{"formula": "AlI3 adsorbed on Al-terminated Al3Ti(110) precovered with 3.6 CH3CH(CH3)O per nm²", "case": "1.4 nm² cell", "xc": "rev-vdW-DF2", "remark": "the layer rearranges into a higher form than its reference, and a lower one may exist; an adsorbed state may be short-lived; it may split as it lands", "work-function difference between the surface with and without the adsorbate [eV]": 0.71, "ω_max of the adsorbate (harmonic) [cm^-1]": 291}